DFT results

Compound	Symmetry	System	Method	Remark	Result
gaseous Mg(NCO)2	-	name: bis(isocyanato)magnesium	binary-encounter-Bethe (BEB) theory on Hartree-Fock orbitals with an ωB97M-V threshold	not checked against measurements	total electron-impact ionization cross section at the peak 10.9 Å²; electron energy at the peak of the ionisation cross section 86 eV
monoclinic hafnium dioxide	P2_1/c	Au interstitial, charge 0, spin 1/2, about C1 symmetry, nucleus: Au with 3 O at 2.17 to 2.35 Å and 4 Hf at 2.59 to 2.81 Å, part of the defect and with the most spin	HSE06	transition-metal guests' couplings missed their lab check; this charge is never the stable one	isotropic hyperfine parameter a for ¹⁹⁷Au 1614 MHz; b(¹⁹⁷Au) (A∥ = A_iso + 2b) 4.32 MHz
one added water molecule (whole or as two hydroxyls) in amorphous In-Zn oxide (In:Zn = 2:1)	-	at a site beside a void where it rests at charge 0 as two hydroxyls, with O bonded to Zn at 2.05 Å, In at 2.16 Å, In at 2.22 Å, and O bonded to Zn at 1.93 Å, In at 2.12 Å, Fermi level at the conduction band minimum, against water vapour	HSE06 (relaxed in HSE06)	a learned potential made the glass; not checked against measurements, and a related check on crystals missed; without dispersion; one site in one model; the glass itself moved as HSE06 relaxed it	formation energy in charge state 0 -0.88 eV
SiO2 film on the Si(001) substrate in model 2	-	Si atom (bonded to 3 O at 1.63 to 1.66 Å and 1 Si at 2.42 Å; 0.0 Å from the defect's centre; at the interface) at a Si dangling bond (backed by two O and one Si) (charge +1; at the interface) in a stack	r²SCAN ΔSCF on HSE06 geometries	atoms' shifts narrowly missed their lab check; one small model of the interface; the defect has rebonded away from its first site; the frozen core made Si's shifts 12% too large in test molecules	Si 2p BE shift vs. the same atom without the defect 0.97 eV
Rh	Fm-3m	Mn on Rh's site	PBEsol	this method missed its lab check	change in defect formation energy at -1.5% volumetric strain under hydrostatic deformation -43 meV; change in defect formation energy at +1.5% volumetric strain under hydrostatic deformation 36 meV; formation energy relative to the unstrained crystal at -2% biaxial strain in the (111) plane -104 meV; formation energy relative to the unstrained crystal at +2% biaxial strain in the (111) plane 52 meV; strain-induced shift in formation energy, uniaxial stress along [100], ε = -1% -12 meV; strain-induced shift in formation energy, uniaxial stress along [100], ε = +1% 8 meV
polar orthorhombic (Pca21) ZrO2	-	(001) film at +3% biaxial strain	r²SCAN+rVV10	not checked against measurements	one third of the trace of the static dielectric tensor at fixed strain 29.1; clamped out-of-plane dielectric constant of the film (static) 30.0; orientationally averaged ε∞ 5.04; static k value along the long a-axis at fixed strain 22.4; b-axis static k value at fixed strain 34.8; low-frequency dielectric constant along [001], the polar axis, at constant strain 30.0
defect complex of an oxygen vacancy and an added nitrogen atom near the a-Al2O3/a-InGaZnO4 heterointerface	-	a-InGaZnO4 side of interface 1, d = 2.4 Å	HSE06	one site in one model; its depth differs with its charge; this method missed its lab check	isotropic N-14 hyperfine coupling constant of the atom with the largest spin density, charge state +3 25.4 MHz
non-crystalline In-Zn oxide of metal composition In:Zn = 1:1	-	O atom (bonded to 2 In and 2 Zn; 2.93 Å from the defect) at interstitial H (charge +1; as a hydroxyl; nearest metals Zn at 2.2 Å, Zn at 2.4 Å, Zn at 2.5 Å, In at 2.6 Å and In at 2.7 Å)	r²SCAN	not checked against measurements; a learned potential made the glass; includes a lasting rearrangement of the glass; without the cell's charged background, about 0.2 eV higher per unit of positive charge; with the core hole its sign may differ	O 1s binding energy shift in the initial-state approximation, relative to the O mean in the pristine film 0.13 eV; initial-state oxygen 1s core-electron binding energy minus that of the same atom without the defect -0.04 eV
4H-SiC(0001), with one H on each top Si atom, after adsorbing 3.1 HCl per nm²	-	0.98 nm^2 surface supercell	r²SCAN+rVV10	a rebuilt layer, which a real surface needn't reach; from a provisional projection; on the hexagonally stacked one of this polytype's two terraces	pre-modification ⟨ICOHP(C–Si)⟩ over unbroken backbonds of outward-displaced surface C coordinated by 1 added H -7.02 eV; average ICOHP of the intact C–Si back bonds after modification for a lifted surface C atom bonded to 1 added H -6.82 eV
reaction SiF* + H* → HF* + Si* on Si-terminated C49-TiSi2(021) (axes a < c < b)	-	-	r²SCAN+rVV10//rev-vdW-DF2	not checked against measurements	ΔEr (each adsorbed species calculated separately) 1.92 eV
HfVP	Pnma	r2SCAN structure, axes b < a < c	r²SCAN + spin-orbit coupling	-	Sharvin conductance per unit area through the (001) plane 0.325 ×10¹⁵ S/m²; Sharvin conductance per unit area through the (100) plane 0.345 ×10¹⁵ S/m²; Sharvin conductance per unit area through the (010) plane 0.280 ×10¹⁵ S/m²; Sharvin conductance per unit area through the (110) plane 0.294 ×10¹⁵ S/m²; Sharvin conductance per unit area through the (101) plane 0.337 ×10¹⁵ S/m²; Sharvin conductance per unit area through the (011) plane 0.288 ×10¹⁵ S/m²
α-quartz silicon dioxide	P3_221	Au-on-Si substitution	r²SCAN	this charge state isn't settled	d_min(Au–O), q = +3 1.91 Å; gold displacement from the lattice site in the +3 charge state 1.70 Å; d_min(Au–O), q = +2 1.91 Å; gold displacement from the lattice site in the +2 charge state 1.59 Å; d_min(Au–O), q = +1 1.91 Å; gold displacement from the lattice site in the +1 charge state 0.10 Å
OH-terminated anatase TiO2(001) with 4.7 terminal OH groups per nm²	-	reaction OH* + aniline → NHPh* + H2O (surface group's replacement), periodic surface cell, 1.28 nm²	r²SCAN+rVV10	-	change in activation energy on including ZPE, with the adsorbed state as the initial state -0.13 eV; ZPE correction to the apparent activation barrier, measured from the separated reactants -0.08 eV; ZPE shift of the initial-state adsorption energy (before reaction) 0.05 eV; zero-point energy correction to the reaction energy from the separated reactants to the separated products -0.10 eV
cubic Mo3Al	Pm-3n	hydrogen trapped by the aluminum vacancy, hydrogen with 3 Mo in its first coordination shell	r²SCAN	-	QTAIM atomic charge q(H) -0.39 e; H Bader volume 4.8 Å³
Li2MgTl	Fm-3m	r2SCAN structure	r²SCAN + spin-orbit coupling + Boltzmann transport with a constant mean free path	the same calculation in r2SCAN missed its lab check	ordinary RH (295 K, B → 0) 1.04 ×10⁻¹⁰ m³/C
tellurantimony (antimony tritelluride)	-	N-on-Te substitution, 6c site, 3-fold coordinated by antimony, average site–Sb distance 3.00 Å	HSE06	this method missed its lab check	q_max (stable charge states) 0.00 e; lower end of the stable charge-state range -1 e
electron-induced heterolytic cleavage MoF2(OH) → MoF(OH)⁺ + F⁻ in the gas phase	-	-	r²SCAN-D4//ωB97X-D3(BJ)	not checked against measurements	thermochemical threshold Eth(0 K) 10.07 eV
O at the coincidence interface of Ru(0001) with β-Si3N4(0001)	-	one solute atom per 1.58 nm², matched at 25:3 surface cells, rotated by 30°, Si3N4 strained by 2.6% and 2.6%	RPBE	not checked against measurements; an idealized interface, with no sites tried inside the Si3N4	segregation energy from interstitial solution in bulk ruthenium to the energetically most favourable site (negative if bound) -3.14 eV
Ti_5/1T-HfS2 (monolayer)	-	best structure from the search, no reaction with the substrate	rev-vdW-DF2	the same calculation in r2SCAN+rVV10 missed its lab check	energy per atom to break the cluster up completely into isolated adatoms on the surface -0.15 eV; reaction energy for cluster(N) → cluster(N−1) + isolated adatom, all adsorbed 0.15 eV; ΔE per atom relative to bulk metal 0.85 eV; Eb/n relative to isolated gas-phase atoms (positive = bound) 4.54 eV; reaction energy for dissociation into adsorbed fragments of 3 and 2 atoms -0.55 eV
yttrium adatom on free-standing monolayer hexagonal BN	-	-	HSE06	the electrons may not be bound; the conduction band edge is a weakly bound state; such values missed their lab check	Ec − ε(0/1−) 0.33 eV
cleavage of the Si–H bond in the SiH2(GeH3)–H cluster model of SiGe by HF2⁻ in aqueous solution	-	3 additional explicit water molecules, 1 M etchant, associative mechanism	PBE0-D3(BJ)/SMD//B3LYP-D4	this method missed its lab check; the change with temperature is unreliable	log10 of the reaction rate per bond in 1/s from the Eyring equation at 80 °C with 1 M etchant 0.8
clean Cu(111) surface	-	inhibitor layer of phenylphosphonic acid (bound by PhPO3H2 → PC6H6O3* + ½ H2), 0.7 molecules per nm² in a 1.48 nm² surface cell	r²SCAN+rVV10	-	E_vac − EF 4.34 eV
clean AlN(10-10)	-	recoil ejection of N from the surface, kick 50° from the outward normal at a random open azimuth to the N atom, which has 3 N-Al bonds to the surface and is outermost, 0.93 nm² cell at 0 K, one trajectory after a recoil of 10.58 eV	r²SCAN molecular dynamics	-	height of the N atom above its initial position at 7.17 fs 0.55 Å; height of the N atom above its initial position at 14.41 fs 1.04 Å; height of the N atom above its initial position at 24.37 fs 1.57 Å; height of the N atom above its initial position at 34.81 fs 2.03 Å; height of the N atom above its initial position at 49.42 fs 2.55 Å; height of the N atom above its initial position at 66.58 fs 3.04 Å
gas-phase reaction Bi(NCO)3 → Bi(NCO)2 + NCO	-	-	PBE0-D3(BJ)	not checked against measurements	bond dissociation energy at 298 K (as an enthalpy) 292.1 kJ/mol; ΔS(298 K, 1 bar) for the reaction 173 J/(mol K)
reaction cyclo[CH2CH2CH2CHCHCH]* → chd* + H* on Si-terminated tetragonal MoSi2(112)	-	chd: 1,3-cyclohexadiene	harmonic transition-state theory on optB88-vdW//rev-vdW-DF2	the same calculation in rev-vdW-DF2 missed its lab check on barriers; the barrier may be too low, as DFT didn't follow the whole path	log10 kf(200 °C) in s⁻¹ 6.2; log10 kf(300 °C) in s⁻¹ 7.6; log10 kf(400 °C) in s⁻¹ 8.6; log10 kb (s⁻¹ per site, unit coverages) at 300 °C 3.6
Te-for-S substitution in a freestanding 1T-phase SnS2 monolayer	-	-	dielectric-dependent range-separated hybrid r²SCAN	a further charge may be stable	thermodynamically stable charge state with the Fermi level at mid-gap 0.00 e; upper end of the range of stable charges 2 e; lowest accessible stable charge state q 0.00 e
the reaction acac* + NH3* → Hacac* + NH2* on Ir(111)	-	Hacac: acetylacetone (enol), acac: acetylacetonate	harmonic transition-state theory on rev-vdW-DF2	this method missed its lab check on barriers	base-10 logarithm of the per-site forward rate constant in s⁻¹ at 200 °C and unit coverages 1.4; base-10 logarithm of the per-site forward rate constant in s⁻¹ at 300 °C and unit coverages 3.2; base-10 logarithm of the per-site forward rate constant in s⁻¹ at 400 °C and unit coverages 4.4; log10 kb (s⁻¹ per site, unit coverages) at 300 °C 7.8
aqueous cleavage of the Si-H bond of Si(SiH3)(PH2)(OH)-H (a cluster model of silicon with phosphorus) by HF	-	3 additional explicit water molecules, 1 M etchant, associative mechanism	DLPNO-CCSD(T)/CBS//B3LYP-D4 plus ωB97M-V/SMD solvation	this method missed its lab check	Gibbs free energy barrier at 25 °C (largest rise from the reactants or any preceding minimum) 75.0 kJ/mol; log10 of the reaction rate per bond in 1/s from the Eyring equation at 25 °C with 1 M etchant -0.3
cubic Ag2ScAl	Fm-3m	grain-boundary-free, perfectly rough surfaces (p = 0), orientationally averaged	r²SCAN + a Boltzmann size-effect model	not checked against measurements; its bulk resistivity comes from a calculation that missed its lab check	thin-film resistivity at 295 K and 5 nm thickness 31.8 micro-ohm cm; thin-film resistivity at 295 K and 10 nm thickness 24.5 micro-ohm cm; thin-film resistivity at 295 K and 20 nm thickness 20.7 micro-ohm cm; thin-film resistivity at 295 K and 50 nm thickness 18.5 micro-ohm cm
one S atom on free-standing pristine monolayer 1H-WS2	-	-	HSE06-D3(BJ) on r²SCAN+rVV10 geometries	r2SCAN+rVV10 missed the one such barrier measured; bonds of the sheet break open; the guest pulls one of the sheet's atoms from its place; changing places with one of the sheet's atoms may be far easier; changing places with one of the sheet's atoms is probably far easier; partly strain, at r2SCAN+rVV10's lattice constant	transition-state energy for permeation relative to the free atom 4.10 eV
CH3N(CH3)CH2CHN(CH3)CH3 ligand detachment from Ni(CH3N(CH3)CH2CHN(CH3)CH3)Cl2* to give NiCl2* and CH3N(CH3)CH2CHN(CH3)CH3* on the Al/Ni termination of NiAl(110)	-	-	rev-vdW-DF2	this method puts whole depositions too far uphill	ΔEr (each adsorbed species calculated separately) -0.13 eV
InGaZnO4	P2/m	interstitial F next to interstitial H, Ga and Zn ordered in rows, charge +1, spin 1/2, about C1 symmetry, nucleus: Zn with 4 O at 1.96 to 2.02 Å, 2.02 Å from the atom with the most spin	HSE06	a lower, rearranged state exists; the isotropic part lacks core polarization	isotropic part of the zinc-67 hyperfine coupling -12.2 MHz; b(⁶⁷Zn) (hyperfine convention A∥ = a + 2b) -0.96 MHz